DFT results

Crystal  Space group  System  Theory  Remark  Minimum optical phonon frequency ω_min at the Γ point (imaginary modes negative) [1/cm]
Al2Ge2O5  P-3m1  -  rev-vdW-DF2  -  -158.1
PbCdSSe  R3m  -  BLYP  -  22.73
HfZrGe2O8  I-4m2  -  GGA-PBE  -  109.8
Cu2SiO4  I41/amd  -  MACE-MPA-0 (machine-learned potential)  doubtful: it relaxed to a cell whose proportions differ from the given one's by over 8%  101.0
NaSbTe2  R-3m  [0001] axis strained uniaxially by +2.4%  PBE+D3(BJ)  doubtful  86.89
Ca2OBr2  Cmmm  -  SevenNet-0 (machine-learned potential)  -  -46.80
Zn8SnSiGe2  I4/mmm  -  PET-OMat-S (machine-learned potential)  -  -31.51
MgAg2  Cmcm  8 GPa  GGA-PBEsol  -  74.14